c-BN, point defect Fe$_{B}$, charge -1, spin 2, about D2d symmetry, nucleus: B with 4 N at 1.51 to 1.59 Å, 2.59 Å from the atom with the most spin, mean of 4 alike by HSE06 (remark: in a test radical the isotropic part was over 25% off the all-electron value) → a$_{iso}$(¹¹B) 2.66 MHz, b(¹¹B) (A∥ = a + 2b) 1.28 MHz
Cl-substituted, OH-terminated amorphous Al$_{2}$O$_{3}$ (rearranged, 3.6 OH nm⁻² replaced), reaction OH(surface) + 1/2 Cl2(g) → Cl(surface) + 1/2 O2(g) + 1/2 H2(g), periodic surface cell, 1.11 nm² in area by RPBE//r2SCAN+rVV10 (remark: not checked against measurements; a rebuilt layer, which a real surface needn't reach; one patch of a glass that a learned potential made) → avg. reaction energy, zero to current coverage 1.29 eV
clean (10$\bar{1}$0) facet of GaN, ordered monolayer of the thiol C6H5F9S (R-SH → RS* + H*, R = 1H,1H,2H,2H-perfluorohexyl, H* on a surface anion), surface density 2.43 molecules per nm², 2 in each cell by optB88-vdW on rev-vdW-DF2 geometries (remark: this kind of calculation missed its lab check; such changes were mostly too negative) → change in work function after coating, taken as the vacuum-level step with band bending neglected -0.04 eV
(NH$_{2}$ + H)/AlN(10$\bar{1}$0) at full coverage (one NH$_{2}$ atop each surface Al, one H atop each surface N), band of the N-C stretch of CH3 bonded to N (mixed with the C-C stretch of CH3 bonded to C; the 3rd highest in wavenumber of 3 such; 2 modes per cell) at the reacting site after the step N-H* + Hf(NEtMe)4 → N-Hf(NEtMe)3* + HNEtMe, computational cell 0.9 nm² in area by r2SCAN+rVV10 (remark: noisy force constants; the product may have lower forms) → interatomic force constant along the bond axis, from the Cartesian Hessian 18.7 eV/Å², share of the assigned vibration in the band 47 %
amorphous Ga-Zn oxide (Ga:Zn = 1:2), O atom (bonded to 1 Ga and 2 Zn; 3.38 Å from the defect) at an O vacancy (charge +2; the missing O was bonded to 4 Zn; nearest metals Zn at 2.4 Å, Zn at 2.5 Å, Zn at 2.7 Å, Zn at 2.8 Å and Zn at 3.2 Å) by HSE06 on r2SCAN geometries (remark: such values missed their lab check; a learned potential made the glass) → C_Q(¹⁷O) 5.10 MHz
silanol-terminated SiO$_{2}$ (α-cristobalite, (101) face) with 4.9 single ≡Si–OH sites per nm², C atom (bonded to 3 H and C; one of 9 alike) of intact adsorbed Ga(tBu)3, θ = 0.61 nm⁻² by HSE06 ΔSCF on r2SCAN+rVV10 geometries (remark: its lab check passed, but had no case like this) → C 1s core ionization energy (relative to the vacuum level of the surface with no adsorbate, calibrated using one experimental peak) 289.40 eV
monolayer PtS2 on a polar monolayer of α-In2Se3-type Ga2Te3, 2×2 on √3×√3 cells, rotated by 30°, the polar layer strained to fit, the polar layer's dipole away from PtS2, which lies on its sixfold side by rev-vdW-DF2 (remark: not checked against measurements; rough, as the gap is nearly or fully closed) → electrostatic potential difference (top vacuum minus bottom vacuum) -0.965 V
YAG (Y3Al5O12) (Ia-3d), Ti on Al's site, on the 16a site with 6 O neighbours at a mean 1.92 Å by DD-RSH-CAM (remark: not converged with the cell's size; less sure for a partly filled d or f shell; a charge may not be stable; the carriers may be the host's own; the host's gap may be too wide; this method missed its lab check) → (-/2-) level relative to the valence band maximum 7.88 eV, (-/2-) level's depth below the conduction band minimum 0.19 eV
interstitial H near the interface of Al2O3 on cation-terminated In0.5Ga0.5As(001), 7.3 Å into the In0.5Ga0.5As from interface 1, the upper cation-terminated (001) face of In0.5Ga0.5As against Al2O3, bonded to 1 As at charge +1, bonded to 1 Ga at charge -1 by r2SCAN (remark: one site in one model; shallow levels aren't counted) → lowest-energy charge state over the entire In$_{0.5}$Ga$_{0.5}$As bandgap 1 e
MoHCp(CO)3 adsorbed on Mo(110) precovered with 11.4 H per nm², 1.75 nm² cell by RPBE//rev-vdW-DF2 (remark: the same calculation in rev-vdW-DF2 missed its lab check on clean surfaces; it may split as it lands) → chemisorption or physisorption energy (negative if bound) -1.71 eV
bare β-Si$_{3}$N$_{4}$ (10$\bar{1}$0) surface, C atom (in C2H3O2; bonded to 2 O and C) of reacted acetic acid (split into C2H3O2 (on Si) and H (on N)), θ = 0.76 nm⁻² by r2SCAN+rVV10 (remark: other products may be lower) → bond length d(C-O) 1.28 Å, C-C bond distance 1.48 Å, vertical offset Δz from the highest non-H atom of the pre-adsorption surface 2.6 Å
gas-phase dissociative electron attachment e⁻ + FeCpMe(CO)2 → FeCp(CO)2 + CH3⁻ by B2GP-PLYP-D3(BJ)//ωB97X-D3(BJ) (remark: not checked against measurements; spin-contaminated) → 0 K thermochemical limit for the reaction 2.14 eV